DFT results

Task: estimate the RPBE//rev-vdW-DF2 result for the bond scission of adsorbed CH2CH that gives C2H2* and H* on molybdenum (111) (remark: not checked against measurements).
Answer: reaction energy (each species adsorbed separately) -0.54 eV

Task: estimate the r²SCAN+rVV10//rev-vdW-DF2 result for *RuF5 + *H → *RuF4 + *HF on Ru(0001) (remark: this method puts whole depositions too far uphill).
Answer: reaction energy (each species adsorbed separately) 0.56 eV

Q: What does RPBE//r²SCAN+rVV10 give for the reaction O-Si(OEt)3* + H → O-Si(OEt)2(OCHMe)* + H2 (hydrogen abstraction by a radical; following O-H* + Si(OEt)4 → O-Si(OEt)3* + EtOH; the grafted Si is bonded to one O of the surface) on α-cristobalite SiO2(101) with a single-silanol surface concentration of 4.9 × 10¹⁴ cm⁻² (1.63 nm² cell) (remark: not checked against measurements)?
A: The reaction energy (from the separated reactants to the separated products) is -0.39 eV, the reaction energy (from the separated reactants to the adsorbed products, before desorption) is -0.38 eV and the desorption energy of the gaseous product is 0.00 eV.

Q: What does optB88-vdW//rev-vdW-DF2 give for the bond scission of adsorbed O3 that gives O2* and O* on rhodium (211) (remark: not checked against measurements)?
A: The reaction energy (each species adsorbed separately) is -2.83 eV.

Q: What does HSE06-D3(BJ)//r²SCAN+rVV10 with a CCSD(T) cluster correction give for the etch step (*Si)3Si• + ClF3(g) → (*Si)3SiF + ClF2(g) (the dangling bond taking F from ClF3) on Si(111), with one H on each top Si atom (1.15 nm² cell) (remark: not checked against measurements; other bonds change too)?
A: The reaction energy (from the separated reactants to the separated products) is -3.81 eV and the reaction energy (from the separated reactants to the adsorbed products, before desorption) is -3.43 eV.

Q: What does RPBE//rev-vdW-DF2 give for the reaction Ti(C2H5)I3* → Ti(C2H4)I3* + H* on Al-terminated Al3Ti(110) (remark: this method puts whole depositions too far uphill)?
A: The reaction energy (each species adsorbed separately) is 0.52 eV.

Q: What does r²SCAN+rVV10//rev-vdW-DF2 give for the reaction Al(N(CH3)2)3Cl* → Al(N(CH3)2)3* + Cl* on Al/Co-terminated CoAl(110) (remark: this method puts whole depositions too far uphill; the slab's lower magnetic state isn't used)?
A: The reaction energy (each species adsorbed separately) is -0.40 eV.

Task: estimate the HSE06-D3(BJ)//r²SCAN+rVV10 result for the reaction O-H* + WF6 → O-WF5* + HF on a-Al2O3 with a surface OH coverage of 7.2 per nm² (1.11 nm² cell) (remark: not checked against measurements; one patch of a glass that a learned potential made; other bonds change too; the slab has a lower form).
Answer: reaction energy (from the separated reactants to the adsorbed products) -1.16 eV, reaction energy (from the separated reactants to the separated products) -0.47 eV and desorption energy of the gaseous product 0.69 eV

Q: What does r²SCAN+rVV10//rev-vdW-DF2 give for the reaction CH3CCH* → CH2CCH* + H* on Si-terminated hexagonal MoSi2(10-11) (remark: not checked against measurements)?
A: The reaction energy (each species adsorbed separately) is -0.04 eV.

Task: estimate the RPBE//rev-vdW-DF2 result for the reaction CH2N* → CH2* + N* on Ir(111) (remark: not checked against measurements).
Answer: reaction energy (each species adsorbed separately) 0.14 eV

Task: estimate the r²SCAN+rVV10//rev-vdW-DF2 result for the bond scission of adsorbed AlHI2 that gives AlI2* and H* on copper (111) (remark: this method puts whole depositions too far uphill).
Answer: reaction energy (each species adsorbed separately) 0.13 eV

Task: estimate the optB88-vdW//r²SCAN+rVV10 result for the reaction Mo(CO)6 → Mo(CO)5* + CO* at a full inhibitor layer of pyrrole (bound by pyrrole → C4H4N* + ½ H2; 4.7 per nm²) on clean (110) surface of tungsten (1.48 nm² cell) (remark: not checked against measurements; the inhibitors move aside, over an unknown barrier).
Answer: reaction energy (from the separated reactants to the adsorbed products) -0.64 eV